Simulation summary

* amorphous indium gallium zinc oxide with an atomic ratio of In:Ga:Zn = 2:3:1, O atom (bonded to 2 In and 1 Ga; 3.92 Å from the defect) at interstitial H (charge -1; as H on metal; nearest metals In at 1.7 Å, In at 3.0 Å, Ga at 3.1 Å, Ga at 3.3 Å and Ga at 3.6 Å): DFT (r2SCAN) (remark: not checked against measurements; a learned potential made the glass; usually not the lowest form at this charge; without the cell's charged background, about 0.2 eV higher per unit of positive charge; with the core hole its sign may differ) initial-state O 1s binding-energy shift (relative to its element's mean in the defect-free film) 0.49 eV, initial-state O 1s binding-energy shift (relative to the same atom without the defect) 0.07 eV
* gaseous HfCl3(NCO), name: trichloro(isocyanato)hafnium: binary-encounter-Bethe (BEB) theory on G0W0 levels//ωB97X-D3(BJ) (remark: not checked against measurements) total electron-impact ionization cross section at 12 eV 0.0372 Å², total electron-impact ionization cross section at 15 eV 1.93 Å², total electron-impact ionization cross section at 20 eV 6.18 Å², total electron-impact ionization cross section at 30 eV 12.1 Å², total electron-impact ionization cross section at 50 eV 16.9 Å², total electron-impact ionization cross section at 70 eV 18.0 Å²
* Si/Ti-terminated C54-TiSi<sub>2</sub>(131) with one Ti atom at 4.6 Å depth replaced by Pt, axes a < b < c: rev-vdW-DF2 (remark: this method missed its lab check on pure metals) substitution energy (Pt taken from solid Pt, Ti returned to solid Ti) 0.90 eV
* Cl-terminated Ge(100)-(2×1) (one Cl on each dimer atom) after adsorption of 3.1 O per nm², reaction O(g) → O(surface), 1.28 nm² cell: RPBE//r2SCAN+rVV10 (remark: r2SCAN+rVV10 missed its lab check on metals; a rebuilt layer, which a real surface needn't reach) mean reaction energy (from zero up to this coverage) -4.70 eV